PET-OMat-S (machine-learned potential) predicts that tetragonal Ni5CuAl4 (P4/mmm, #123) has an elastic stiffness constant C44 of 116.6 GPa and a VRH Poisson's ratio of 0.343.

DFT-r2SCAN gives tetragonal CuAgZnSiTe4 (I-4, #82) an enthalpy of formation of -0.21 eV per atom.

WC predicts that trigonal lithium hexafluorotitanate (P-31m, #162) (remark: doubtful) has an effective mass of electrons of 8.74 m0.

BEEF-vdW predicts that monoclinic In5Al3P8 (Cm, #8) has an atomic volume of 24.3 Å3/atom.

DFT-HSE06 gives ZrRu2Sn (Fm-3m) (+1% biaxial strain in the (001) plane) an atomic volume of 16.7 Å3/atom.

DFT-PBEsol gives ScTiSi (P4/nmm) a basal-plane ρλ of 12.74 10⁻¹⁶ Ω m², a ρ_0λ along c of 50.39 10⁻¹⁶ Ω m² and a VRH Poisson's ratio of 0.295.

DFT-PBEsol predicts that tetragonal Rh3Sb (I4/mmm, #139) has a lowest q = 0 optical phonon frequency ν_opt (minus sign if imaginary) of 121.0 1/cm.

DFT-HSE06 predicts that δ-AuSn (P63/mmc) has an average DOS within approximately ±0.2 eV of the Fermi level of 0.320 states/eV per atom and an average band velocity magnitude at E_F of 11.52 10⁵ m/s.

DFT (LDA) gives CdBi2Te2Se2 (C2) a bulk modulus B_0 of 38 GPa.

TM gives rhombohedral barium hexafluorotitanate (R-3m, #166) an atomic volume of 14.1 Å3/atom.

PET-OMat-S (machine-learned potential) gives CdZn3Se2Te2 (R3m) an elastic stiffness constant C44 of 16.72 GPa, a VRH Poisson's ratio of 0.307, a polycrystalline P-wave velocity of 3.607 km/s, a speed of sound (shear waves, polycrystal) of 1.903 km/s and a Debye temperature Θ_D from the average sound velocity of 208.2 K.

vdW-DF3-opt2 gives trigonal InAl2NAs2 (P3m1, #156) an atomic volume of 20.4 Å3/atom.

DFT-PBEsol predicts that trigonal Ca2RuZn6 (P-3m1, #164) has a bulk modulus B_0 of 72 GPa.

DFT-PBEsol gives V3Fe (Pm-3n) (-2.25% biaxial strain in the (001) plane, other dimensions held) (remark: without LO-TO splitting) a highest optical phonon frequency at Γ of 390 1/cm.

CAM-B3LYP predicts that Zr3S2Se4 (P3m1) has a calculated E_gap of 3.50 eV.

spline MEAM (force field) gives bct silicon (I4/mmm, #139) (uniaxial strain ε = +0.75% along [001]) a strain energy E_s of 0.587 meV per atom and a uniaxial normal stress (compression negative) of 1.190 GPa.

DFT-r2SCAN predicts that monoclinic MgCuInTe2S (Cm, #8) has an average distance d_avg from Te to the 4 nearest atoms of 2.710 Å and an average distance d_avg from S to the 4 nearest atoms of 2.490 Å.

BLYP predicts that orthorhombic CrRh (Pmma, #51) (under 2 GPa pressure) has an average DOS within approximately ±0.2 eV of the Fermi level of 1.150 states/eV per atom and an average band velocity magnitude at E_F of 3.206 10⁵ m/s.

DFT-r2SCAN predicts that monoclinic Hf5Se (C2/m, #12) (using the Hf5Te cell parameters) has a lowest q = 0 optical phonon frequency ν_opt (minus sign if imaginary) of 49.96 1/cm.

DFT-HSE06 predicts that monoclinic SrCa5Ga4As8 (C2, #5) has an average distance d_avg from Ca to the 4 nearest atoms of 3.017 Å and an average distance d_avg from Sr to the 4 nearest atoms of 3.042 Å.

rev-vdW-DF2 predicts that tetragonal GaAl3P2Sb2 (P-4m2, #115) (remark: doubtful: the pseudopotential, basis or grid may have caused an error) has a lowest q = 0 optical phonon frequency ν_opt (minus sign if imaginary) of -143.5 1/cm.

DFT-r2SCAN gives orthorhombic K2Li2HfTe4 (C222, #21) a directional harmonic mean hole mass ⟨1/m_h*⟩⁻¹ of 0.675 m0.

EAM (force field) gives tetragonal Ti4Fe (I4/m, #87) (under 12 GPa pressure) an atomic volume of 14.8 Å3/atom.

DFT-HSE06 gives orthorhombic PbGe (Imm2, #44) an average DOS within approximately ±0.2 eV of the Fermi level of 0.110 states/eV per atom.